Simulation summary

## wurtzite BN, (11-20) slab, BN-terminated, with BN beneath, from the bulk band edges
r2SCAN meta-GGA results
electron affinity: 0.95 eV
experimental value: BN (cubic, F-43m): electron affinity = -0.3 eV

## W2O2(PO4)(P2O7) (P-1), (01-1) slab, O-terminated, with O (out of 3 O), WOP, O, 2 O (out of 3 O) and O beneath, from the bulk band edges
r2SCAN+U results
electron affinity: 7.10 eV

## K3AsS4 (Pnma), (011) slab, terminated by half a layer of S, with S beneath, from the bulk band edges
HSE06 hybrid DFT results
electron affinity: 2.91 eV

## jeremejevite (Al6(BO3)5F3), (10-10) slab, terminated by half a layer of F, with 2 O beneath, from the bulk band edges
r2SCAN meta-GGA results
electron affinity: 1.89 eV

## BaGeF6 (R-3), (10-10) surface, ending in F over F and F, from the bulk band edges
HSE06 hybrid DFT results
electron affinity: 2.21 eV

## barium lanthanum sulfide Ba9La2S12 (C2/m), (101) slab, terminated by 2 S, with Ba9La2S8 beneath, from the bulk band edges
HSE06 hybrid DFT results
electron affinity: 1.99 eV

## barium scandium gallium oxide Ba2ScGaO5 (Imma), (121) slab, O-terminated, with 2 Ba beneath, from the bulk band edges
HSE06 hybrid DFT results
electron affinity: 0.41 eV

## MgB2S4O16 (C2/c), (20-1) slab, terminated by 2 O, with O beneath, from the bulk band edges
r2SCAN meta-GGA results
electron affinity: 2.82 eV